Simulation summary

amorphous HfO2 with 6.7 OH per nm², reaction O-H* + HfCpCl3 → O-Hf(C5H5)Cl2* + HCl (HfCpCl3 = trichloro(cyclopentadienyl)hafnium) at a full inhibitor layer of bis(dimethylamino)dimethylsilane (bound by SiMe2(NMe2)2 + H* → SiC4H12N* + C2H7N; 1.7 per nm²), 1.19 nm² cell by optB88-vdW//r²SCAN+rVV10 (remark: not checked against measurements; from a constrained structure, not a true saddle; one patch of a glass that a learned potential made) => transition-state energy (relative to the separated reactants) -0.48 eV, activation barrier (from the adsorbed state) 0.25 eV, shift of the transition-state energy by the inhibitor (inhibited less uninhibited surface, each at its best site) 0.71 eV
gas-phase negative ion formation via e⁻ + ZrH₂F₂ → ZrH₂F⁻ + F by ωB97M-V//ωB97X-D3(BJ) (remark: not checked against measurements; a ground state's spin is unsure) => thermochemical threshold energy at 0 K 6.16 eV
IrSi(001) (Pnma), outer planes as cut: Ir/Si/Si/Ir at depths of 0.0/0.9/1.7/2.6 Å, axes: 5.6 × 3.3 × 6.3 Å by r²SCAN+rVV10//rev-vdW-DF2 (remark: not checked against measurements) => surface energy 3.2 J/m²
Si(100)-2×1 with both atoms of every dimer capped by a single H, reaction Si-H* + AlCl3 → Si-AlCl2* + HCl (ligand exchange on a hydrogen-ended surface), in-plane supercell area 1.18 nm² by transition-state theory on ωB97M-V//r²SCAN+rVV10 (remark: not checked against measurements; the products lie above the transition state) => log10 of the rate constant of crossing the barrier in s⁻¹ (from the adsorbed state, 300 °C) -1.7, log10 of the rate constant of crossing the barrier in s⁻¹ (from the adsorbed state, 400 °C) 0.5
gas-phase reaction BiCl3 + NH3 → BiCl2(NH2) + HCl by CCSD(T)//PBE0-D3(BJ) (remark: not checked against measurements) => reaction enthalpy at 298 K 75.8 kJ/mol
substitutional N at the O site in a-InGaZnO with In:Ga:Zn = 1:4:1, O site originally coordinated by three Ga at 1.83, 1.92 and 2.15 Å, Fermi level at the CBM, relative to ½N₂ and ½O₂ by HSE06 (relaxed in HSE06) (remark: a learned potential made the glass; not checked against measurements, and a related check on crystals missed; one site in one model) => formation energy (charge 0) 4.66 eV, formation energy (charge -1) 3.32 eV
hexagonal La₂O₃ (P3̄m1), Zr_La, ground-state configuration in each charge state by HSE06 (remark: not checked against measurements) => lowest principal value of the elastic dipole (positive if it expands the crystal) (charge +1, Fermi level at the valence band top) -9.9 eV, middle principal value of the elastic dipole (positive if it expands the crystal) (charge +1, Fermi level at the valence band top) -8.1 eV, highest principal value of the elastic dipole (positive if it expands the crystal) (charge +1, Fermi level at the valence band top) -3.8 eV
amorphous ternary oxide containing indium and gallium in a mole ratio of 2 to 1, O atom (neighbours In at 2.12 Å (which has 5 O), In at 2.19 Å (5 O), In at 2.27 Å (5 O), In at 2.45 Å (6 O); 3.26 Å from the defect) at an O vacancy (charge +1; the missing O was bonded to 4 In; nearest metals In at 2.1 Å, In at 2.2 Å, In at 2.3 Å, In at 2.7 Å and Ga at 3.6 Å) by r²SCAN (remark: a learned potential made the glass; this form is never the stable one in HSE06) => net s spin on the atom (in its PAW sphere) 0.006 electrons, net p spin on the atom (in its PAW sphere) 0.071 electrons